Calculated properties

Formula, Symmetry, System, Theory, on-site IFC of Ni (softest axis) [eV/Å²], Intermediate principal value of the onsite force-constant tensor Φii of the nickel atom [eV/Å²], on-site force constant of Ni along the stiffest direction [eV/Å²]
wurtzite aluminum nitride, P6₃mc, "Ni interstitial, q = +1, spin S = 1/2", HSE06 hybrid DFT, 8.2, 15.2, 18.9